First-principles data

amorphous In-Ga-Zn oxide (In:Ga:Zn = 1:3:6), Zn atom (bonded to 5 O; to 4 O without the defect; 3.74 Å from the defect) at an O vacancy holding one H (charge +1; as H on metal; the missing O was bonded to 1 Ga and 3 Zn; nearest metals Ga at 1.7 Å, Zn at 2.0 Å, Zn at 2.1 Å, Zn at 2.6 Å and Zn at 3.4 Å) / DFT-r2SCAN (remark: not checked against measurements; a learned potential made the glass; without the cell's charged background, about 0.2 eV higher per unit of positive charge; with the core hole its sign may differ) / initial-state Zn 1s binding-energy shift (relative to its element's mean in the defect-free film) -0.07 eV / initial-state Zn 1s binding-energy shift (relative to the same atom without the defect) 0.01 eV
amorphous In-Zn oxide (In:Zn = 1:2), Zn atom (bonded to 4 O; 3.97 Å from the defect) at an O vacancy holding one H (charge +1; as H on metal; the missing O was bonded to 2 In and 1 Zn; nearest metals Zn at 1.8 Å, In at 2.0 Å, In at 2.3 Å, In at 3.2 Å and Zn at 3.5 Å) / DFT-r2SCAN (remark: not checked against measurements; a learned potential made the glass; without the cell's charged background, about 0.2 eV higher per unit of positive charge; with the core hole its sign may differ) / initial-state Zn 1s binding-energy shift (relative to its element's mean in the defect-free film) 0.06 eV / initial-state Zn 1s binding-energy shift (relative to the same atom without the defect) -0.12 eV